DFT results

We ran DFT (PBE) on Sc$_{2}$Ti$_{3}$CuSn$_{3}$ in P6$_{3}$/mcm and found that its formation energy is -0.39 eV per atom.
We ran r2SCAN+rVV10 on Cu$_{4}$SiS$_{4}$ in P$\bar{4}$3m and found that its formation energy is -0.36 eV per atom.
We ran DFT (r2SCAN) on CaAgAl in Pnma and found that its formation energy is -0.34 eV per atom.
We ran DFT (r2SCAN) on Ba$_{2}$BeO$_{3}$ in Cmc2$_{1}$ and found that its formation energy is -2.75 eV per atom.
We ran DFT (PBE) on strontianite (SrCO$_{3}$) and found that its formation energy is -2.29 eV per atom. Experimentally, SrCO3 (Pnma) has a formation enthalpy of -1218 kJ/mol, or -2.525 eV/atom (strontianite, 298 K).
We ran DFT (r2SCAN) on Tl$_{2}$FeS$_{5}$ in C2 and found that its formation energy is -0.29 eV per atom.
When rocksalt CaS is calculated with hybrid DFT (HSE06), the formation energy is -2.33 eV per atom. When CaS (Fm-3m) is measured, the formation enthalpy is -482 kJ/mol, or -2.5 eV/atom (cubic).
We ran DFT (PBE) on UNiSb in F$\bar{4}$3m and found that its formation energy is -0.32 eV per atom.
When LaTl in Cmcm (no spin) is calculated with DFT (r2SCAN), the formation energy is -0.53 eV per atom.
We ran DFT (r2SCAN) on GdRh$_{5}$Cd$_{3}$B in P2/m and found that its formation energy is -0.37 eV per atom.
When TaVW$_{2}$B$_{6}$ in I4$_{1}$md is calculated with DFT (r2SCAN), the formation energy is -0.57 eV per atom.
We ran DFT (r2SCAN) on ordered Sr$_{0.5}$Ca$_{0.5}$Ru$_{2}$As$_{2}$ in P4/mmm and found that its formation energy is -0.75 eV per atom.
When KVO3 in C2/m is calculated with r2SCAN+U, the formation energy is -2.39 eV per atom. As measured, KVO3 (orthorhombic, Pbcm) has a formation enthalpy of -1170 kJ/mol.
When tetragonal perovskite KCrF$_{3}$ is calculated with DFT (r2SCAN), the formation energy is -2.88 eV per atom.
We ran DFT (r2SCAN) on tetragonal Rb3HgClF4 in P4/mmm and found that its formation energy is -2.34 eV per atom.
When MnS$_{2}$ in P2$_{1}$/c is calculated with DFT (r2SCAN), the formation energy is -0.55 eV per atom. In experiments on MnS2 (hauerite, Pa-3), the formation enthalpy is -223.8 kJ/mol, or -0.7732 eV/atom (298 K).
We ran DFT (r2SCAN) on Na$_{3}$NiH$_{5}$ in Cmcm and found that its formation energy is -0.22 eV per atom.
We ran r2SCAN+rVV10 on 1T-NbTe2 in P-3m1 and found that its formation energy is -0.51 eV per atom.
When PbPoS$_{3}$ in Pnma is calculated with r2SCAN+rVV10, the formation energy is -0.34 eV per atom.
We ran DFT (r2SCAN) on ThB$_{4}$ in P4/mbm and found that its formation energy is -0.65 eV per atom. As measured, it has a formation enthalpy of -217.6 kJ/mol (tetragonal, 298 K).
We ran DFT (r2SCAN) on CoMnSe$_{2}$ in Pna2$_{1}$ and found that its formation energy is -0.61 eV per atom.
We ran DFT (r2SCAN) on KCdP in P$\bar{6}$m2 and found that its formation energy is -0.47 eV per atom.
When BeB$_{7}$ in Cm is calculated with DFT (r2SCAN), the formation energy is -0.09 eV per atom.
We ran r2SCAN+rVV10 on Cs$_{6}$AgSbTe in P$\bar{6}$ and found that its formation energy is -0.63 eV per atom.